Computed values

Compound; Space group; Case; Theory; Result
m-hafnium oxide; -; Ag_Hf; DFT (r2SCAN); Bader charge on Ag for defect charge state q = +1 1.23 e
In3AlAs4; P-43m, cubic; Ag_Al, an ordered alloy; r²SCAN+rVV10; "Bader charge on Ag for defect charge state q = -1 0.11 e; Bader charge on Ag for defect charge state q = -2 0.08 e"